Relaxed structures from a DFT study of As on Se's site at the I2 stacking fault on (0001) in CdSe (P63mc)

They can include metastable forms, forms that only their symmetry keeps from distorting, and reference structures, such as a clean host or a free molecule. Many lattices were held, and may come from another functional. Learned potentials proposed many of the starting structures, and made any amorphous part.

A periodic cell with the fault and a point defect at one site (1 As, 96 Cd and 95 Se atoms, charge -1), relaxed in r2SCAN:
192
Lattice="13.0401 -7.5287 0 0 15.0574 0 -2.1733 -1.2548 28.355" pbc="T T T"
Cd 6.523 -3.765 0.003
Cd 8.696 0 0.004
Cd 10.868 3.764 0.002
Cd 0.003 7.529 0.003
Cd 4.35 7.529 0.004
Cd 8.695 7.527 0.002
Se 6.53 -3.764 2.664
Se 10.87 -3.76 2.658
Se 0.004 0.001 2.657
Se 4.354 0.001 2.656
Se 8.701 0 2.665
Se 2.179 3.768 2.656
Se 6.528 3.768 2.655
Se 10.868 3.765 2.664
Se 0.006 7.535 2.664
Se 4.352 7.534 2.665
Se 8.696 7.528 2.664
Se 2.179 11.292 2.657
Cd 10.87 -6.27 3.545
Cd 4.353 -2.51 3.546
Cd 2.179 1.257 3.546
Cd 6.527 1.259 3.546
Cd 0.004 5.023 3.546
Cd 4.355 5.021 3.546
Cd 0.006 12.547 3.545
Cd 8.7 -2.508 3.563
Cd 10.872 1.257 3.562
Cd 8.698 5.02 3.563
Cd 2.179 8.786 3.563
Cd 6.526 8.785 3.562
Se 10.865 -6.268 6.201
Se 4.35 -2.514 6.202
Se 8.698 -2.509 6.22
Se 2.178 1.257 6.198
Se 6.528 1.261 6.202
Se 10.87 1.256 6.219
Se -0.002 5.023 6.202
Se 4.357 5.022 6.202
Se 8.695 5.02 6.22
Se 2.177 8.786 6.22
Se 6.524 8.785 6.219
Se 0.005 12.543 6.201
Cd 6.521 -3.761 7.112
Cd 10.874 -3.765 7.116
Cd 0 -0.001 7.089
Cd 4.355 -0.001 7.091
Cd 8.693 0.003 7.111
Cd 2.177 3.771 7.091
Cd 6.52 3.763 7.119
Cd 10.873 3.769 7.111
Cd 0.004 7.527 7.112
Cd 4.35 7.526 7.111
Cd 8.701 7.532 7.111
Cd 2.177 11.299 7.116
Se 0.005 0.003 9.73
Se 4.343 0.003 9.731
Se 2.174 3.761 9.731
Se 6.519 -3.761 9.766
Se 10.877 -3.768 9.769
Se 8.69 0.003 9.765
Se 6.513 3.76 9.771
Se 10.871 3.768 9.765
Se 0.002 7.526 9.766
Se 4.347 7.525 9.765
Se 8.699 7.53 9.765
Se 2.175 11.304 9.769
Cd 8.702 -2.512 10.641
Cd 10.867 1.256 10.64
Cd 8.688 5.016 10.643
Cd 2.175 8.792 10.641
Cd 6.522 8.783 10.64
Cd 10.89 -6.286 10.659
Cd 4.349 -2.482 10.66
Cd 6.498 1.241 10.662
Cd 2.173 1.256 10.745
Cd 0.025 5.009 10.661
Cd 4.324 5.007 10.661
Cd 0.001 12.575 10.659
Se 10.85 -6.255 13.312
Se 4.337 -2.533 13.312
Se 8.677 -2.501 13.301
As 2.173 1.253 13.3
Se 6.533 1.274 13.313
Se 10.865 1.254 13.299
Se -0.025 5.022 13.313
Se 4.368 5.024 13.313
Se 8.707 5.027 13.302
Se 2.172 8.766 13.3
Se 6.519 8.783 13.299
Se 0.007 12.525 13.312
Cd 2.172 -1.158 14.14
Cd 0.085 2.458 14.141
Cd 4.258 2.461 14.143
Cd 8.685 -5.011 14.17
Cd 10.854 -1.254 14.17
Cd 6.491 -1.239 14.155
Cd 8.699 2.517 14.171
Cd 2.171 6.243 14.156
Cd 6.529 6.276 14.171
Cd 10.893 6.291 14.155
Cd 0.002 10.028 14.17
Cd 4.342 10.027 14.17
Se 8.681 -5.011 16.841
Se 2.17 -1.283 16.845
Se 6.505 -1.25 16.833
Se 10.85 -1.254 16.841
Se -0.027 2.522 16.846
Se 4.367 2.522 16.847
Se 8.699 2.518 16.842
Se 2.169 6.259 16.833
Se 6.53 6.275 16.842
Se 10.876 6.279 16.832
Se 0 10.024 16.841
Se 4.339 10.024 16.841
Cd 6.503 -3.759 17.704
Cd 10.857 -3.763 17.724
Cd 0.02 0.013 17.695
Cd 4.32 0.012 17.694
Cd 8.676 0.005 17.703
Cd 2.169 3.736 17.695
Cd 6.523 3.766 17.724
Cd 10.877 3.772 17.704
Cd -0.004 7.512 17.704
Cd 4.342 7.512 17.703
Cd 8.704 7.534 17.704
Cd 2.169 11.285 17.723
Se 6.513 -3.765 20.379
Se 10.857 -3.764 20.396
Se -0.003 -0.002 20.378
Se 4.342 -0.002 20.377
Se 8.687 0 20.379
Se 2.17 3.761 20.378
Se 6.522 3.765 20.397
Se 10.867 3.763 20.379
Se -0.004 7.522 20.379
Se 4.344 7.522 20.379
Se 8.693 7.529 20.379
Se 2.169 11.283 20.396
Cd 2.17 -1.256 21.247
Cd -0.002 2.506 21.248
Cd 4.342 2.506 21.248
Cd 8.683 -5.021 21.256
Cd 6.512 -1.255 21.251
Cd 10.859 -1.253 21.256
Cd 8.696 2.507 21.255
Cd 2.17 6.266 21.252
Cd 6.52 6.276 21.255
Cd 10.868 6.274 21.252
Cd -0.006 10.029 21.256
Cd 4.345 10.03 21.255
Se 8.69 -5.021 23.927
Se 2.173 -1.258 23.921
Se 6.519 -1.256 23.923
Se 10.865 -1.254 23.926
Se -0.002 2.509 23.921
Se 4.346 2.508 23.922
Se 8.695 2.507 23.926
Se 2.173 6.272 23.923
Se 6.519 6.274 23.926
Se 10.865 6.272 23.923
Se -0.003 10.034 23.927
Se 4.347 10.034 23.926
Cd 6.518 -3.764 24.803
Cd 10.865 -3.766 24.8
Cd 0 -0.001 24.798
Cd 4.345 -0.002 24.8
Cd 8.691 -0.002 24.806
Cd 2.172 3.761 24.8
Cd 6.519 3.762 24.798
Cd 10.866 3.763 24.805
Cd 0 7.524 24.803
Cd 4.345 7.526 24.806
Cd 8.693 7.526 24.805
Cd 2.173 11.291 24.799
Se 6.521 -3.763 27.469
Se 10.869 -3.762 27.467
Se 0.003 0 27.465
Se 4.351 0 27.467
Se 8.696 0 27.472
Se 2.176 3.766 27.467
Se 6.524 3.765 27.465
Se 10.869 3.763 27.471
Se 0.003 7.526 27.469
Se 4.349 7.528 27.472
Se 8.695 7.529 27.471
Se 2.177 11.291 27.467
Cd 2.177 -1.255 28.35
Cd 0.003 2.51 28.35
Cd 4.351 2.51 28.348
Cd 8.695 -5.017 28.351
Cd -2.17 -1.254 28.351
Cd 0.004 10.036 28.351

A periodic cell with the fault and a point defect at one site (1 As, 96 Cd and 95 Se atoms, charge -1), relaxed in r2SCAN:
192
Lattice="13.0401 -7.5287 0 0 15.0574 0 -2.1733 -1.2548 28.355" pbc="T T T"
Cd 13.037 7.524 0
Se 6.519 -3.767 2.661
Se 10.865 -3.768 2.659
Se -0.005 -0.006 2.665
Se 4.345 -0.005 2.656
Se 8.693 -0.005 2.659
Se 2.17 3.762 2.656
Se 6.52 3.762 2.654
Se 10.864 3.76 2.656
Se -0.001 7.526 2.661
Se 4.344 7.528 2.659
Se 8.691 7.525 2.655
Se 2.171 11.29 2.659
Cd 10.861 -6.277 3.547
Cd 4.345 -2.515 3.545
Cd 8.693 -2.515 3.548
Cd 2.172 1.251 3.538
Cd 6.519 1.252 3.537
Cd 10.866 1.253 3.545
Cd -0.003 5.017 3.545
Cd 4.345 5.016 3.538
Cd 8.693 5.016 3.542
Cd 2.171 8.782 3.548
Cd 6.52 8.78 3.545
Cd -0.004 12.54 3.547
Se 10.86 -6.271 6.208
Se 4.347 -2.516 6.206
Se 8.694 -2.516 6.209
Se 2.171 1.253 6.199
Se 6.521 1.254 6.199
Se 10.872 1.257 6.207
Se -0.004 5.022 6.206
Se 4.347 5.02 6.199
Se 8.698 5.021 6.204
Se 2.168 8.787 6.21
Se 6.525 8.786 6.207
Se -0.001 12.54 6.209
Cd 6.52 -3.765 7.112
Cd 10.869 -3.764 7.111
Cd -0.005 -0.004 7.083
Cd 4.346 -0.003 7.086
Cd 8.697 -0.003 7.085
Cd 2.171 3.765 7.086
Cd 6.523 3.765 7.087
Cd 10.864 3.763 7.111
Cd 0 7.528 7.112
Cd 4.347 7.532 7.085
Cd 8.692 7.526 7.11
Cd 2.175 11.294 7.111
Se -0.008 -0.003 9.74
Se 4.349 0.002 9.741
Se 8.706 -0.003 9.741
Se 2.175 3.768 9.741
Se 6.522 3.767 9.742
Se 4.35 7.543 9.741
Se 6.523 -3.758 9.768
Se 10.874 -3.763 9.767
Se 10.865 3.766 9.767
Se 0.005 7.53 9.769
Se 8.693 7.528 9.767
Se 2.177 11.3 9.768
Cd 2.168 1.253 10.627
Cd 6.53 1.252 10.627
Cd 4.349 5.031 10.627
Cd 10.871 -6.275 10.653
Cd 4.35 -2.496 10.662
Cd 8.7 -2.503 10.655
Cd 10.868 1.254 10.656
Cd 0.012 5.018 10.662
Cd 8.686 5.017 10.662
Cd 2.181 8.788 10.655
Cd 6.519 8.787 10.656
Cd -0.001 12.554 10.654
Se 10.875 -6.272 13.306
Se 4.351 -2.493 13.313
Se 8.698 -2.501 13.307
Se 2.182 1.261 13.266
Se 6.521 1.26 13.267
Se 10.867 1.257 13.308
Se 0.015 5.017 13.313
Se 4.35 5.02 13.267
Se 8.685 5.017 13.314
Se 2.181 8.786 13.307
Se 6.52 8.786 13.308
Se 0.003 12.557 13.306
Cd 8.699 -5.015 14.178
Cd 10.882 -1.257 14.191
Cd 2.174 -1.222 14.202
Cd 6.527 -1.223 14.203
Cd 0.027 2.497 14.202
Cd 8.675 2.497 14.203
Cd 2.202 6.267 14.204
Cd 6.497 6.268 14.204
Cd 10.859 6.272 14.189
Cd 0.004 10.043 14.178
Cd 4.351 10.056 14.191
Cd 4.353 2.515 14.279
Se 8.696 -5.016 16.838
As 4.349 2.511 16.835
Se 10.882 6.285 16.848
Se 0.002 10.042 16.838
Se 2.182 -1.275 16.854
Se 6.515 -1.275 16.855
Se 10.857 -1.245 16.85
Se -0.014 2.531 16.854
Se 8.712 2.53 16.855
Se 2.152 6.282 16.856
Se 6.545 6.282 16.856
Se 4.349 10.027 16.85
Cd 6.523 -3.772 17.718
Cd 10.861 -3.757 17.719
Cd 0.03 0.019 17.7
Cd 8.669 0.018 17.701
Cd 4.348 0.102 17.682
Cd 2.262 3.717 17.683
Cd 6.435 3.717 17.682
Cd 10.877 3.774 17.718
Cd -0.007 7.537 17.719
Cd 4.348 7.501 17.701
Cd 8.705 7.536 17.718
Cd 2.175 11.286 17.718
Se 6.522 -3.766 20.39
Se 10.864 -3.764 20.391
Se 0.004 0.003 20.38
Se 4.347 -0.016 20.388
Se 8.691 0.003 20.38
Se 2.159 3.774 20.389
Se 6.533 3.773 20.389
Se 10.869 3.766 20.39
Se -0.001 7.532 20.391
Se 4.347 7.527 20.381
Se 8.695 7.532 20.39
Se 2.171 11.292 20.39
Cd 10.861 -1.251 21.249
Cd 4.345 2.51 21.213
Cd 10.873 6.278 21.248
Cd 4.347 10.033 21.248
Cd 8.693 -5.019 21.26
Cd 2.179 -1.249 21.256
Cd 6.515 -1.249 21.255
Cd 0.007 2.513 21.256
Cd 8.686 2.514 21.255
Cd 2.175 6.268 21.255
Cd 6.519 6.266 21.255
Cd -0.001 10.039 21.26
Se 8.691 -5.022 23.932
Se 2.167 -1.259 23.931
Se 6.521 -1.258 23.93
Se 10.864 -1.257 23.924
Se -0.006 2.505 23.932
Se 4.343 2.506 23.907
Se 8.694 2.505 23.93
Se 2.171 6.275 23.931
Se 6.517 6.275 23.931
Se 10.865 6.272 23.924
Se -0.003 10.036 23.932
Se 4.345 10.036 23.924
Cd 6.516 -3.766 24.799
Cd 10.864 -3.765 24.8
Cd -0.004 -0.003 24.804
Cd 4.344 0.004 24.787
Cd 8.692 -0.003 24.802
Cd 2.176 3.759 24.787
Cd 6.511 3.758 24.785
Cd 10.862 3.764 24.8
Cd -0.003 7.525 24.8
Cd 4.344 7.528 24.802
Cd 8.692 7.524 24.8
Cd 2.173 11.29 24.8
Se 6.517 -3.769 27.47
Se 10.863 -3.767 27.47
Se -0.004 -0.005 27.474
Se 4.345 -0.003 27.462
Se 8.691 -0.005 27.472
Se 2.171 3.761 27.463
Se 6.517 3.76 27.46
Se 10.865 3.762 27.471
Se -0.003 7.524 27.47
Se 4.344 7.525 27.472
Se 8.692 7.524 27.47
Se 2.172 11.287 27.47
Cd 8.69 -5.024 28.347
Cd 2.174 -1.259 28.344
Cd 6.515 -1.258 28.347
Cd -0.001 2.507 28.344
Cd 4.344 2.506 28.342
Cd 8.688 2.507 28.343
Cd 2.17 6.268 28.347
Cd 6.518 6.267 28.343
Cd -0.003 10.034 28.348
Cd 10.864 -1.258 28.35
Cd 4.345 10.034 28.35

A periodic cell with the fault and a point defect at one site (1 As, 96 Cd and 95 Se atoms, charge -1), relaxed in r2SCAN:
192
Lattice="13.0401 -7.5287 0 0 15.0574 0 -2.1733 -1.2548 28.355" pbc="T T T"
Cd 6.522 -3.759 0.022
Cd 10.87 -3.757 -0.001
Cd 4.354 0.001 -0.002
Cd 8.697 0.004 0.021
Cd 2.178 3.771 -0.002
Cd 6.526 3.769 0.021
Cd 10.868 3.767 -0.001
Cd 0.005 7.53 0.022
Cd 4.351 7.531 0.021
Cd 8.695 7.53 -0.002
Cd 2.181 11.294 -0.001
Se 0.004 0.003 2.643
Se 6.521 -3.76 2.679
Se 10.871 -3.754 2.655
Se 4.358 -0.001 2.655
Se 8.698 0.003 2.678
Se 2.178 3.775 2.655
Se 6.528 3.769 2.678
Se 10.864 3.764 2.655
Se 0.004 7.528 2.679
Se 4.351 7.531 2.678
Se 8.691 7.527 2.654
Se 2.185 11.292 2.655
Cd 10.867 -6.269 3.536
Cd 2.182 1.26 3.536
Cd 0.005 12.547 3.536
Cd 4.345 -2.503 3.574
Cd 8.7 -2.51 3.569
Cd 6.521 1.257 3.569
Cd 10.873 1.262 3.568
Cd 0.005 5.014 3.574
Cd 4.349 5.018 3.569
Cd 8.705 5.026 3.575
Cd 2.176 8.79 3.569
Cd 6.529 8.785 3.568
Se 10.876 -6.277 6.176
Se 4.334 -2.501 6.227
Se 8.696 -2.512 6.222
Se 2.169 1.252 6.176
Se 6.518 1.256 6.222
Se 10.871 1.258 6.222
Se 0.001 5.003 6.227
Se 4.348 5.016 6.222
Se 8.709 5.028 6.228
Se 2.173 8.786 6.222
Se 6.526 8.784 6.222
Se 0.002 12.557 6.176
Cd 6.511 -3.758 7.1
Cd 10.864 -3.795 7.118
Cd 4.323 0.019 7.118
Cd 8.695 0.001 7.1
Cd 2.179 3.734 7.118
Cd 6.533 3.771 7.102
Cd 10.898 3.778 7.117
Cd 0.001 7.517 7.1
Cd 4.349 7.529 7.1
Cd 8.721 7.548 7.117
Cd 2.146 11.306 7.118
Cd 0.003 0.001 7.201
Se 6.5 -3.756 9.761
Se 10.837 -3.766 9.771
As 0 -0.002 9.759
Se 4.361 0.023 9.771
Se 8.692 -0.002 9.76
Se 10.88 3.737 9.771
Se 2.201 3.764 9.771
Se 6.538 3.774 9.762
Se -0.002 7.505 9.761
Se 4.346 7.527 9.76
Se 8.678 7.552 9.771
Se 2.158 11.266 9.771
Cd 10.953 -6.326 10.607
Cd 4.313 -2.493 10.604
Cd 8.679 -2.51 10.629
Cd 2.085 1.203 10.605
Cd 10.87 1.241 10.629
Cd 6.527 1.264 10.63
Cd -0.002 4.979 10.604
Cd 4.359 5.02 10.63
Cd 8.726 5.037 10.605
Cd 2.167 8.769 10.628
Cd 6.511 8.791 10.629
Cd -0.001 12.648 10.606
Se 10.84 -6.263 13.309
Se 4.329 -2.504 13.283
Se 8.676 -2.51 13.299
Se 10.868 1.238 13.299
Se 2.194 1.266 13.308
Se 6.527 1.263 13.3
Se -0.004 4.999 13.283
Se 4.358 5.02 13.3
Se 8.705 5.025 13.284
Se 2.165 8.767 13.299
Se 6.507 8.791 13.299
Se -0.003 12.518 13.308
Cd 8.682 -5.018 14.181
Cd 6.499 -1.252 14.155
Cd 10.866 -1.276 14.155
Cd 2.147 -1.244 14.152
Cd -0.003 2.48 14.153
Cd 4.351 2.511 14.181
Cd 8.705 2.518 14.155
Cd 2.167 6.253 14.154
Cd 6.534 6.278 14.155
Cd 10.887 6.285 14.153
Cd -0.004 10.027 14.181
Cd 4.329 10.047 14.155
Se 2.169 -1.258 16.833
Se 6.511 -1.254 16.829
Se 10.862 -1.263 16.83
Se -0.005 2.506 16.834
Se 8.695 2.509 16.83
Se 2.17 6.265 16.829
Se 6.521 6.275 16.83
Se 10.863 6.271 16.834
Se 4.337 10.038 16.829
Se 8.679 -5.017 16.852
Se 4.353 2.513 16.851
Se -0.005 10.024 16.851
Cd 6.504 -3.76 17.713
Cd 10.863 -3.772 17.71
Cd -0.004 -0.003 17.708
Cd 4.337 -0.002 17.708
Cd 8.689 -0.003 17.699
Cd 2.168 3.756 17.708
Cd 6.529 3.769 17.713
Cd 10.866 3.765 17.711
Cd -0.004 7.512 17.712
Cd 4.342 7.525 17.699
Cd 8.694 7.527 17.711
Cd 2.166 11.293 17.709
Se 6.515 -3.762 20.382
Se 10.865 -3.765 20.381
Se 0 0 20.381
Se 4.346 -0.001 20.38
Se 8.691 -0.001 20.372
Se 2.172 3.764 20.379
Se 6.523 3.766 20.383
Se 10.866 3.763 20.382
Se 0 7.523 20.382
Se 4.344 7.528 20.371
Se 8.692 7.529 20.382
Se 2.172 11.293 20.381
Cd 8.69 -5.017 21.255
Cd 2.173 -1.255 21.259
Cd 6.519 -1.252 21.26
Cd 10.863 -1.255 21.257
Cd -0.001 2.509 21.259
Cd 4.346 2.51 21.252
Cd 8.694 2.505 21.258
Cd 2.175 6.272 21.26
Cd 6.517 6.277 21.258
Cd 10.866 6.274 21.257
Cd 0 10.034 21.255
Cd 4.344 10.035 21.256
Se 8.692 -5.014 23.922
Se 2.178 -1.253 23.925
Se 6.522 -1.252 23.926
Se 10.868 -1.25 23.923
Se 0.003 2.514 23.925
Se 4.347 2.51 23.919
Se 8.694 2.507 23.924
Se 2.176 6.275 23.926
Se 6.517 6.277 23.924
Se 10.868 6.275 23.923
Se 0.003 10.036 23.922
Se 4.35 10.038 23.923
Cd 6.519 -3.761 24.813
Cd 10.867 -3.76 24.804
Cd 0.002 0.002 24.804
Cd 4.35 0.004 24.812
Cd 8.695 -0.001 24.816
Cd 2.178 3.766 24.812
Cd 6.52 3.765 24.802
Cd 10.869 3.764 24.803
Cd 0.002 7.528 24.813
Cd 4.346 7.532 24.816
Cd 8.693 7.532 24.803
Cd 2.176 11.293 24.804
Se 6.518 -3.758 27.475
Se 10.871 -3.757 27.466
Se 0.008 0.005 27.465
Se 4.355 0.007 27.474
Se 8.698 -0.003 27.477
Se 2.183 3.77 27.474
Se 6.521 3.766 27.464
Se 10.871 3.763 27.464
Se 0.004 7.526 27.475
Se 4.346 7.536 27.477
Se 8.694 7.534 27.464
Se 2.181 11.294 27.466
Cd -2.17 -1.252 28.346

A periodic cell with the fault and a point defect at one site (1 As, 96 Cd and 95 Se atoms, charge -1), relaxed in r2SCAN:
192
Lattice="13.0401 -7.5287 0 0 15.0574 0 -2.1733 -1.2548 28.355" pbc="T T T"
Cd 6.51 -3.758 0.015
Cd 10.863 -3.794 0.026
Cd 4.322 0.019 0.027
Cd 8.693 0.001 0.009
Cd 2.176 3.736 0.027
Cd 6.529 3.77 0.014
Cd 10.893 3.777 0.026
Cd -0.001 7.518 0.015
Cd 4.347 7.53 0.009
Cd 8.717 7.547 0.027
Cd 2.145 11.306 0.028
Cd 0 0.002 0.11
Se 6.503 -3.754 2.676
Se 10.838 -3.759 2.681
As -0.001 0.002 2.667
Se 4.361 0.024 2.681
Se 8.693 0.001 2.67
Se 10.878 3.74 2.681
Se 2.201 3.768 2.681
Se 6.536 3.774 2.675
Se -0.001 7.511 2.676
Se 4.346 7.53 2.669
Se 8.678 7.553 2.681
Se 2.159 11.269 2.682
Cd 10.954 -6.32 3.514
Cd 4.313 -2.491 3.52
Cd 8.681 -2.505 3.546
Cd 2.084 1.206 3.516
Cd 10.868 1.245 3.546
Cd 6.527 1.263 3.545
Cd 0 4.984 3.521
Cd 4.357 5.024 3.545
Cd 8.724 5.039 3.52
Cd 2.171 8.774 3.545
Cd 6.512 8.791 3.545
Cd -0.003 12.651 3.515
Se 10.851 -6.265 6.219
Se 4.341 -2.507 6.201
Se 8.689 -2.508 6.217
Se 2.186 1.263 6.22
Se 6.522 1.256 6.217
Se 10.865 1.251 6.217
Se -0.001 5.014 6.202
Se 4.348 5.021 6.216
Se 8.696 5.021 6.201
Se 2.172 8.78 6.217
Se 6.516 8.785 6.216
Se -0.002 12.531 6.22
Cd -0.002 0 7.042
Cd 6.51 -3.759 7.075
Cd 10.867 -3.77 7.082
Cd 4.34 0.002 7.082
Cd 8.692 0 7.084
Cd 2.171 3.758 7.082
Cd 6.527 3.769 7.075
Cd 10.87 3.768 7.082
Cd -0.001 7.519 7.075
Cd 4.345 7.529 7.084
Cd 8.698 7.53 7.081
Cd 2.167 11.297 7.082
Se 0 0 9.735
Se 6.519 -3.764 9.75
Se 10.867 -3.76 9.758
Se 4.35 -0.002 9.757
Se 8.693 0.001 9.757
Se 2.173 3.769 9.757
Se 6.521 3.765 9.751
Se 10.863 3.764 9.758
Se 0 7.528 9.75
Se 4.346 7.529 9.757
Se 8.69 7.526 9.757
Se 2.177 11.292 9.757
Cd 10.872 -6.277 10.61
Cd 4.348 -2.51 10.626
Cd 8.692 -2.51 10.622
Cd 2.168 1.252 10.609
Cd 6.519 1.257 10.623
Cd 10.868 1.255 10.622
Cd 0 5.021 10.626
Cd 4.348 5.018 10.623
Cd 8.692 5.019 10.627
Cd 2.172 8.783 10.622
Cd 6.52 8.785 10.622
Cd 0 12.554 10.61
Se 10.867 -6.273 13.283
Se 4.348 -2.509 13.295
Se 8.692 -2.508 13.292
Se 2.172 1.255 13.282
Se 6.52 1.257 13.292
Se 10.868 1.256 13.291
Se 0.001 5.021 13.295
Se 4.348 5.02 13.292
Se 8.693 5.02 13.296
Se 2.173 8.783 13.292
Se 6.521 8.785 13.291
Se 0.001 12.549 13.284
Cd 8.696 -5.019 14.166
Cd 2.172 -1.253 14.164
Cd 6.521 -1.252 14.17
Cd 10.866 -1.253 14.168
Cd 0 2.508 14.164
Cd 4.343 2.508 14.164
Cd 8.695 2.509 14.17
Cd 2.175 6.274 14.17
Cd 6.52 6.276 14.17
Cd 10.869 6.276 14.164
Cd 0.001 10.042 14.167
Cd 4.347 10.038 14.168
Se 8.693 -5.017 16.831
Se 2.176 -1.253 16.83
Se 6.521 -1.253 16.835
Se 10.867 -1.252 16.832
Se 0.002 2.512 16.83
Se 4.345 2.509 16.829
Se 8.693 2.508 16.834
Se 2.174 6.275 16.835
Se 6.518 6.276 16.834
Se 10.868 6.275 16.829
Se 0.001 10.038 16.832
Se 4.349 10.038 16.832
Cd 6.52 -3.763 17.722
Cd 10.868 -3.762 17.715
Cd 0.002 0.001 17.715
Cd 4.348 0.002 17.722
Cd 8.694 -0.002 17.725
Cd 2.175 3.765 17.722
Cd 6.519 3.764 17.715
Cd 10.867 3.765 17.716
Cd 0.001 7.529 17.722
Cd 4.345 7.531 17.725
Cd 8.694 7.53 17.716
Cd 2.175 11.294 17.716
Se 6.516 -3.761 20.383
Se 10.867 -3.76 20.376
Se 0.003 0.003 20.376
Se 4.351 0.004 20.384
Se 8.694 -0.004 20.386
Se 2.178 3.768 20.383
Se 6.518 3.764 20.376
Se 10.867 3.762 20.377
Se 0 7.526 20.384
Se 4.343 7.533 20.386
Se 8.691 7.532 20.376
Se 2.176 11.293 20.377
Cd 8.694 -5.014 21.266
Cd 2.176 -1.255 21.265
Cd 6.52 -1.254 21.283
Cd 10.868 -1.255 21.283
Cd 0.001 2.514 21.265
Cd 4.348 2.511 21.282
Cd 8.691 2.51 21.266
Cd 2.173 6.275 21.284
Cd 6.518 6.273 21.265
Cd 10.867 6.275 21.26
Cd 0.003 10.038 21.266
Cd 4.346 10.041 21.283
Se 8.694 -5.01 23.921
Se 2.181 -1.258 23.921
Se 6.521 -1.254 23.94
Se 10.868 -1.257 23.94
Se 0 2.519 23.921
Se 4.35 2.513 23.939
Se 8.687 2.507 23.921
Se 2.173 6.275 23.941
Se 6.514 6.271 23.921
Se 10.867 6.275 23.911
Se 0.007 10.036 23.922
Se 4.344 10.042 23.94
Cd 6.522 -3.766 24.833
Cd 10.867 -3.77 24.838
Cd 0.005 0.004 24.803
Cd 4.344 0.002 24.832
Cd 8.696 0.004 24.832
Cd 2.173 3.763 24.832
Cd 6.526 3.769 24.838
Cd 10.867 3.761 24.804
Cd -0.001 7.533 24.833
Cd 4.35 7.531 24.832
Cd 8.69 7.532 24.803
Cd 2.168 11.298 24.839
Se -0.006 -0.002 27.442
Se 10.866 3.772 27.443
Se 8.699 7.526 27.442
Se 6.52 -3.767 27.487
Se 10.866 -3.777 27.492
Se 4.343 0.002 27.486
Se 8.695 0.003 27.486
Se 2.172 3.762 27.486
Se 6.531 3.772 27.492
Se -0.003 7.532 27.488
Se 4.35 7.531 27.486
Se 2.161 11.301 27.493
